a vacuum-separated HfO2 (112) slab containing 8 cation planes and constructed from the tetragonal structure (space group P42/nmc) (indexed on a 3.6 × 3.6 × 5.2 Å cell, with 1 × (3 O replaced by 2 N) on each face per 36 Å² cell) was studied in LDA on r2SCAN+rVV10 geometries (remark: not checked against measurements; the bare film is only metastable; it may have no barrier to the lower form; only metastable), where its energy change from the bare film (per 3 O replaced by 2 N, taking up NH3 and giving off H2O, negative if favorable) equals 4.249 eV.
a vacuum-separated Hf0.5Zr0.5O2 (101) slab containing 3 cation planes and constructed from the tetragonal structure (space group P42/nmc) (indexed on a 3.6 × 3.6 × 5.2 Å cell, Hf and Zr in alternate planes, with 4 H2O taken up on each face per 45 Å² cell) was studied in r2SCAN on r2SCAN+rVV10 geometries (remark: the same calculation in r2SCAN+rVV10 missed its lab check; the bare film is only metastable; it may have no barrier to the lower form; only metastable), where its energy change from the bare film (per H2O taken up, negative if favorable) equals -1.124 eV.
an isolated slab with 6 metal-atom layers built from bulk antipolar Pbca ZrO2 in the (100) orientation (indexed on a 10.1 × 5.3 × 5.1 Å cell, with 2 × (O replaced by NH) on each face per 27 Å² cell) was studied in one-shot HSE06 on r2SCAN+rVV10 orbitals and geometries (remark: not checked against measurements; the bare film is only metastable), where its energy change from the bare film (per O replaced by NH, taking up NH3 and giving off H2O, negative if favorable) equals 0.840 eV.